Calculated properties

| Compound | Space group | System | Method | Remark | Result |
|---|---|---|---|---|---|
| příbramite (CuSbSe₂) | - | (001) biaxial strain, ε = -1.5% | DFT (PBE) | - | energy relative to the unstrained cell 2.615 meV/atom; mean in-plane stress, positive in tension -1.075 GPa |
| ordered TiSe₁.₅S₀.₅ | Cm, no. 8 | - | r2SCAN+rVV10 | - | density of states within about 0.2 eV of the Fermi level 0.142 states/eV per atom |
| Bi7AsTe4 | P3m1 | - | GFN1-xTB (tight binding) | - | volume 29.9 Å³ per atom |
| GaFeMnAs | P2₁, no. 4 | (010) biaxial strain, ε = +2.25% | DFT (PBEsol) | - | longest distance from As to its first shell of neighbours 3.050 Å; strain normal to the (010) plane -1.694 % |
| ordered ZnTe₀.₂₅Se₀.₇₅ | P4̄3m, no. 215 | under an applied pressure of 8 GPa | PET-OMat-S+D3(BJ) (machine-learned potential) | - | volume 21.6 Å³ per atom |
| ordered Si₀.₅Sn₀.₅ | P3̄m1, no. 164 | - | GFN1-xTB (tight binding) | without LO-TO splitting | highest zone-center phonon 411 cm⁻¹ |
| TiZrPb₂O₆ | Amm2, no. 38 | - | DFT (PBE) | - | volume 14.4 Å³ per atom |
| Ta₂C | R3̄m, no. 166 | - | PET-OMat-S (machine-learned potential) | - | lowest optical phonon at the zone centre (negative if imaginary) 127.4 cm⁻¹ |
| Zn2SSe | F-43m | - | DFT (PBE) | - | formation energy -0.74 eV per atom |
| Ag₃SiP₇ | P2₁/m, no. 11 | - | DFT (PBEsol) | - | formation energy -0.07 eV per atom |
| W₂SSeTe₂ | P3m1, no. 156 | - | DFT-LDA | - | calculated smallest direct gap 1.044 eV |
| Sn₄Cu₃Pt | P2/m, no. 10 | - | r2SCAN+SOC | - | density of states within about 0.2 eV of the Fermi level 0.339 states/eV per atom |